Simulation summary

Task: estimate the HSE06 result for O substituting for N (site 3 of 5) in Ga5AlN5As in Cm (1 in 15).
Answer: N(E) within ~0.4 eV of E<sub>F</sub> 0.060 states/eV per atom

Task: estimate the optB88-vdW result for Ni replacing Cu in AgCu<sub>4</sub>Bi in F-43m (1 out of 16) (remark: doubtful: it includes the strain energy of another functional's geometry).
Answer: energy of substitution 0.1 eV

Task: estimate the PBEsol result for the Y<sub>5</sub>Au<sub>4</sub>Al(101) surface in P4/mmm (slab thickness = 7.0 Å).
Answer: N(E) within ~0.2 eV of E<sub>F</sub> 0.751 states/eV per atom

Q: What does revTPSS give for a neutral Rh-on-Ge antisite defect in Ba<sub>2</sub>Rh<sub>5</sub>Ge<sub>4</sub> in Fmmm (supercell of 33 atoms)?
A: The N(E) within ~0.4 eV of E<sub>F</sub> is 0.446 states/eV per atom.